DFT results

crystal & space group & method & remark & volume [A^3/atom] \\
\hline
tetragonal vanadium digermanide & I4/mmm & HISS & - & 14 \\
monoclinic Pt3PdSe8 & C2/m & rev-vdW-DF2 & - & 23 \\
tetragonal Ti6ZnSn & P4/mmm & MACE-MPA-0 (machine-learned potential) & - & 17 \\
rhombohedral OsNiF6 & R-3 & MS-PBEl & - & 13 \\
orthorhombic MnNi2 & Immm & PBEsol & not the ground state & 11 \\
monoclinic NbMo4 & C2/m & PBEsol & - & 16 \\
HfIrSn & Pnma & r2SCAN & - & 19 \\
tetragonal La2RhPdB2N2 & P-4m2 & TM & - & 14 \\